Simulation summary

Calculations on the transition state of the gas-phase abstraction Ta(CH3)3Cl2 + CH3 → Ta(CH3)3Cl + CH3Cl (doublet path) with ωB97X-D3(BJ) yield a magnitude of the imaginary frequency of 656 cm-1, a Ta-C distance (additional bond between the two reactants) of 3.89 Å, a Ta-C Mayer bond order (additional bond between the two reactants) of 0.17, a total Hirshfeld charge on the first reactant's atoms of -0.07 e and a net spin population on the first reactant's atoms of 0.57.

Calculations on an O atom (neighbours Ga at 1.86 Å (which has 4 O), Ga at 2.01 Å (5 O), Zn at 2.07 Å (4 O), Zn at 2.37 Å (4 O)) in a-Ga-Zn-O (cation ratio Ga:Zn = 1:2) (defect-free, melt-quenched sample 3, broadened by 1 eV, energy scale aligned to the experimental peak of ZnO) with LAK with a full core hole on r2SCAN geometries (remark: such values missed their lab check; a learned potential made the glass) yield an onset of the O K-edge absorption (where the cross-section reaches 0.25 Mb) of 532.07 eV, a centroid of the O K-edge absorption (over 528 to 548 eV) of 538.53 eV, a peak energy of the O K-edge absorption (1st of 2 peaks) of 536.7 eV and a peak energy of the O K-edge absorption (2nd of 2 peaks) of 541.2 eV.

Calculations on Co on Al's site in α-Al2O3 (space group R-3c) (net spin 1 μB at charge +1 and 0 μB at charge 0) with DD-r2SCAN (remark: a lower electronic state was found) yield a mass-weighted displacement ΔQ between the charge states (+1/0) of 0.81 amu^½ Å and a largest displacement of an atom between the charge states (+1/0) of 0.06 Å.

With DFT-PBEsol, we obtain for tetragonal (P42/nmc) ZrO2 with Mg on 6.25% of the cation sites and compensating vacancies on 3.12% of the O sites (clamped to the polar phase's (111) plane at 0% biaxial strain, in its own lowest orientation, one quasi-random Zr30Mg2O62 cell) (remark: the same calculation in r2SCAN+rVV10 missed its lab check) an energy relative to the polar Pca21 film of -12.0 meV per formula unit.

With PBEsol on r2SCAN geometries, we obtain for dissolved Ag in cubic OsAl (space group Pm-3m, #221) (chemical potentials bounded by the elemental phases or spontaneous vacancy formation, competing compounds not considered) (remark: the same calculation in r2SCAN missed its lab check; this route is in doubt) an equilibrium activation energy of diffusion by Os vacancies, from its most stable site (Os-rich) of 4.31 eV, an equilibrium activation energy of diffusion by Al vacancies, from its most stable site (Os-rich) of 7.17 eV, an equilibrium activation energy of diffusion by Os vacancies, from its most stable site (Al-rich) of 3.60 eV and an equilibrium activation energy of diffusion by Al vacancies, from its most stable site (Al-rich) of 9.29 eV.

With rev-vdW-DF2, we obtain for the reaction Al(CH3)2* + Ti(CH3)Cl3* → Al(CH3)2Cl* + Ti(CH3)Cl2* on Al-terminated Al3Ti(110) (remark: this method missed its lab check; further bonds break past the saddle; the top lies below the separated reactants or products) an activation barrier from the separately adsorbed reactants of 0.43 eV.

Calculations on a surface N atom (bonded to 2 H, and to O of the adsorbate; donating an H bond to O; 2.0 Å above the adsorbate-free surface's top heavy atom) beside reacted O3 (split into HO2 (with H from the slab, on Hf) and H2NO (with NH2 from the slab, with no bond to the surface)) on aminated m-HfO2(001) surface with bridging NH2 and bridging OH coverages of 3.8 and 3.8 nm⁻², respectively (adsorbed at a surface density of 0.95 × 10¹⁴ per cm²) with r2SCAN on r2SCAN+rVV10 geometries (remark: the surface is metastable, as it has a lower form; other products may be lower; less sure, as electrons probably drifted into a level that the hole pulls down) yield a Bader charge of N (with the core hole, counting its charge) of -0.56 e.

Calculations on a vacancy of In next to a vacancy of O in bixbyite In2O3 (space group Ia-3) (on the In site with 6 O neighbours at a mean 2.19 Å, net spin 2 μB at charge +3 and 1 μB at charge +2) with HISS (remark: the same atoms are lower as another defect; the host itself traps this carrier about as well; this method missed its lab check) yield a transition level above valence band (+3/+2) of 0.87 eV and a transition level below conduction band (+3/+2) of 2.68 eV.

With ωB97X-D3(BJ), we obtain for gaseous TePhCl⁻ (doublet, anion of: chloro(phenyl)tellurium) a Hirshfeld charge on the Te atom of -0.13 e, a Hirshfeld charge on the phenyl ligand of -0.32 e, a Hirshfeld charge on the Cl atom of -0.55 e, a Hirshfeld spin population on the Te atom of 0.69, a Hirshfeld spin population on the phenyl ligand of 0.05 and a Hirshfeld spin population on the Cl atom of 0.26.

Calculations on a Zn atom (bonded to 3 O; 3.89 Å from the defect) at an O vacancy holding one H (charge -1; as H on metal; the missing O was bonded to 1 Ga and 2 Zn; nearest metals Zn at 1.2 Å, Zn at 1.8 Å, Ga at 1.9 Å, Zn at 3.3 Å and Ga at 3.8 Å) in a-InGaZnO4 at a low density of 5.53 g/cm³ with DFT (r2SCAN) (remark: such values missed their lab check; a learned potential made the glass; it may ionize in a larger cell; metals trap two of the electrons, and in HSE06 such forms are almost never as stable as charge +1) yield a quadrupole coupling C_Q of ⁶⁷Zn of 54.5 MHz and a field-gradient asymmetry η of 0.76.

With DFT (r2SCAN), we obtain for Hf0.5Zr0.5O2 (polar orthorhombic, No. 29) doped with Sr and W on 3.12% and 3.12% of the cation sites respectively (stress-free, Hf15Zr15SrWO64 SQS supercell, one configuration) a mean static permittivity (at fixed strain) of 25.2, a static permittivity along the long axis a (at fixed strain) of 21.4, a static permittivity along b (at fixed strain) of 27.5 and a static permittivity along the polar axis c (at fixed strain) of 26.8.

With r2SCAN+rVV10//rev-vdW-DF2, we obtain for cyclo[C(CH3)CCCHCH(O)]_ad + O_ad → cyclo[C(CH2)CCCHCH(O)]_ad + OH_ad on the (100) surface of Ir (remark: not checked against measurements) a reaction energy (each species adsorbed separately) of -0.14 eV.

With a mean-field microkinetic model on rev-vdW-DF2 (worse than guessing on published processes), we obtain for thermal ALD TiSi2 on an Si-terminated C49-TiSi2 (021) substrate (a < c < b axis convention), with an Ti(N(CH3)2)4 dose followed by a SiH2I2 dose (doses: 10 Pa for 2 s then 100 Pa for 10 s, with 5 s purges) (remark: this model missed its lab check; the model has no sink for the precursor's carbon, so any that stays limits growth; some by-products' volatility is assumed; no growth of TiSi2, with solid Si3N4 favoured; that may be false, as this functional puts deposition too far uphill) a net Si growth per cycle (200 °C) of 0.00 atoms/nm², a net Ti growth per cycle (200 °C) of 0.00 atoms/nm², a net Si growth per cycle (300 °C) of 0.00 atoms/nm², a net Ti growth per cycle (300 °C) of 0.00 atoms/nm², a net Si growth per cycle (400 °C) of 0.00 atoms/nm² and a net Ti growth per cycle (400 °C) of 0.00 atoms/nm².

Calculations on the complex formed by Mg substituting for Ga and Mn substituting for Ga (Mg_{Ga}–Mn_{Ga}) in hexagonal GaN (charge +1, spin 1, about Cs symmetry, nucleus: Ga with 4 N at 1.93 to 2.02 Å, 3.2 Å from the atom with the most spin, mean of 2 alike) with r2SCAN on HSE06 geometries (remark: the isotropic part lacks core polarization; in a test radical the isotropic part was over 25% off the all-electron value) yield an isotropic ⁶⁹Ga hyperfine coupling a of 27.8 MHz and an axial ⁶⁹Ga hyperfine coupling b (A∥ = a + 2b) of 2.42 MHz.

With DFT (r2SCAN), we obtain for Br trapped at a vacancy of Si in hexagonal Ti5Si3 (space group P63/mcm, #193) (remark: not checked against measurements) a log10 of the vacancies per host atom needed to trap half of the Br (100 °C) of -28.3, a log10 of the vacancies per host atom needed to trap half of the Br (400 °C) of -16.2 and a log10 of the vacancies per host atom needed to trap half of the Br (800 °C) of -10.6.

With DFT (r2SCAN), we obtain for the complex formed by Ga on a lattice site and S on a lattice site (Ga_{Si}–S_{Si}) in diamond cubic Si (most stable geometry for each charge state) a relaxation volume (charge 0) of 1.6 Å³, a slope of the formation energy with tensile biaxial strain in the (001) plane (charge 0) of -13 meV/%, a slope of the formation energy with tensile strain under uniaxial stress along [110] (charge 0, minimum over orientations) of -18 meV/% and a slope of the formation energy with tensile strain under uniaxial stress along [110] (charge 0, maximum over orientations) of 6 meV/%.

With r2SCAN+rVV10, we obtain for the reaction C3H8(g) → CH(CH3)2* + H* (dissociative adsorption; CH(CH3)2 goes to the In atom and H to the N atom) at two top atoms that face each other across a trough (bare In and bare N) on clean (10-10) surface of InN (1.61 nm² surface cell) a zero-point correction to the activation barrier (from the adsorbed state) of -0.15 eV, a zero-point correction to the transition-state energy (relative to the separated reactants) of -0.13 eV, a zero-point correction to the adsorption energy before reaction of 0.02 eV and a zero-point correction to the reaction energy (from the separated reactants to the product) of 0.00 eV.

Calculations on the decomposition CH2C(CH)N* → CH2CN* + CH* on CuAl(001) in its η2 phase (Al/Cu-terminated, axes b < c < a) with RPBE//rev-vdW-DF2 (remark: not checked against measurements; the surface itself rearranges) yield a reaction energy (each species adsorbed separately) of -0.31 eV.

Calculations on the complex formed by Ge substituting for La and a La-site vacancy (Ge_{La}–V_{La}) in hexagonal La2O3 (charge -2, atom: O with 3 La at 2.28 to 2.30 Å, 2.5 Å from the defect) with PBEsol ΔSCF on r2SCAN geometries (remark: such values missed their lab check) yield a core-level O 1s binding-energy shift (relative to the same site in the perfect crystal) of -0.60 eV and a core-level O 1s binding-energy shift (relative to the mean over O's sites in the perfect crystal) of -0.47 eV.

With ωB97M-V/SMD//B3LYP-D4, we obtain for the oxidative attack of aqueous H2O2, together with HF, on the Si–Ge bond of the SiGe model cluster SiH(OH)2-GeH3 (nonconcerted oxidation, 3 additional explicit H₂O, 1 M preformed etchant complex) (remark: this method missed its lab check; ωB97M-V's barriers for Ge and SiGe are far above those from measured etch rates) a gas-phase electronic part of the Gibbs energy barrier at 25 °C of 12.9 kJ/mol, a continuum solvation part of the Gibbs energy barrier at 25 °C of 29.4 kJ/mol, a zero-point part of the Gibbs energy barrier at 25 °C of -3.1 kJ/mol, a thermal enthalpy part of the Gibbs energy barrier at 25 °C of 2.3 kJ/mol and an entropic (-TΔS) part of the Gibbs energy barrier at 25 °C of 43.8 kJ/mol.

With hybrid DFT (HSE06), we obtain for Hf0.75Zr0.25O2 in the tetragonal P42/nmc phase with 3.12% titanium substitution on the cation sublattice (stress-free, Hf23Zr8TiO64 SQS supercell, one configuration) (remark: not checked against measurements) a shortest edge of the pseudocubic cell of 5.058 Å, a middle edge of the pseudocubic cell of 5.058 Å and a longest edge of the pseudocubic cell of 5.195 Å.

With HSE06 ΔSCF, we obtain for a Si atom (bonded to 3 O at 1.61 to 1.65 Å and 1 S at 2.13 Å; bonded to the added S; 0.2 Å into the amorphous SiO2 from the interface) at an O vacancy with added S (charge 0; 0.7 Å into the amorphous InGaZnO4 from the interface) in a stack of amorphous SiO2 film on amorphous InGaZnO4 (remark: atoms' shifts narrowly missed their lab check; one small model of the interface; the frozen core made Si's shifts 12% too large in test molecules) a core-level Si 2p binding-energy shift (relative to the mean line inside the amorphous SiO2 without the defect) of -0.73 eV.

Calculations on F on O's site next to Ti on Hf's site in HfSiO4 (space group I41/amd) (charge -1, spin 1, about Cs symmetry) with hybrid DFT (HSE06) yield a net spin on all the F atoms of 0.03 electrons, a net spin on all the Hf atoms of 0.02 electrons, a net spin on all the O atoms of 0.19 electrons, a net spin on all the Si atoms of 0.02 electrons and a net spin on all the Ti atoms of 1.74 electrons.

Calculations on an N atom (in C2H6N; bonded to 2 C, and to Si of the surface) of reacted Zr(NMe2)4 (split into C6H18FN3Zr (with F from the slab, on O and Si) and C2H6N (on Si)) on α-cristobalite-type SiO2(101) with a surface fluorine concentration of 4.9 × 10¹⁸ atoms m⁻² (adsorbed at a surface density of 0.61 × 10¹⁴ per cm²) with r2SCAN on r2SCAN+rVV10 geometries (remark: other products may be lower) yield a Bader charge of N (ground state) of -1.58 e, a Bader charge of N (with the core hole, counting its charge) of -1.35 e and an adsorbate's gain of Bader electrons with the core hole (which overstates the charge transfer) of 0.17.